Simulation summary

DFT-r2SCAN predicts that MgCuGa2 in #63 has an interband ε2 (3 eV) of 21 and an interband ε2 (5 eV) of 4.5.

r2SCAN+rVV10 gives BaBiCuTe3 in #11 an elastic constant (C11) of 47.6 GPa, an elastic constant (C12) of 29.7 GPa, an elastic constant (C13) of 23.7 GPa, an elastic constant (C22) of 76.8 GPa, an elastic constant (C23) of 15.4 GPa and an elastic constant (C33) of 61.8 GPa.

r2SCAN+rVV10 predicts that RbNaTcCl6 in #163 has an energy above hull of 65 meV/atom, a cohesive energy of 3.43 eV/atom and a density of 2.57 g/cm³.

DFT-r2SCAN gives Rh10BP4 in #166 a wavelength (dip in reflectance) of 570 nm and a reflectance (dip in reflectance) of 48 %.

DFT-r2SCAN gives Mg2Ir2Ge in P4/mbm an absorption of a small sphere in water (400 to 700 nm) of 20 μm²/μm³ and an absorption of a small sphere in water (700 to 1350 nm) of 4.8 μm²/μm³.

DFT-r2SCAN gives Sc6MnSn2 in P-62m a unscreened plasma energy of free electrons of 2.03 eV, a least unscreened plasma energy over polarisations of 1.20 eV, a lowest plasmon of 13.85 eV, a sunlight absorbed by an opaque piece of 50 %, a daylight through a 10 nm film of 31 % and a width of hyperbolic range of 0.00 eV.

r2SCAN+U+rVV10 shifted to the HSE06 gap predicts that RbTiBr3 in #2 has a computed onset above band gap of 1.02 eV, an onset of direct absorption at 10 per μm of 4.25 eV, a direct absorption at 589 nm of 0.00 per μm and an efficiency of an ideal solar cell 0.5 μm thick by direct absorption of 2.2 %.

DFT-r2SCAN gives Ta5Ru6In in #10 a nearest neighbours (Ta–Ru) of 2.69 Å and a nearest neighbours (Ru–In) of 2.76 Å.

DFT-r2SCAN predicts that zinc germanium nitride in #14 has an elastic constant (C11) of 244 GPa, an elastic constant (C12) of 113 GPa, an elastic constant (C13) of 98.3 GPa, an elastic constant (C22) of 274 GPa, an elastic constant (C23) of 130 GPa and an elastic constant (C33) of 333 GPa.

DFT-r2SCAN gives Th2ScAl3 in #194 an interband ε2 (0.5 eV) of 105, an interband ε2 (0.75 eV) of 68, an interband ε2 (1 eV) of 62, an interband ε2 (1.25 eV) of 48, an interband ε2 (1.5 eV) of 39 and an interband ε2 (2 eV) of 30.

DFT-r2SCAN gives Mg3TiAu4 in #47 a states at Fermi level with spin-orbit coupling of 0.39 per eV per atom.

DFT-r2SCAN gives TaPt4Be3 in #123 a formation energy of -0.77 eV per atom.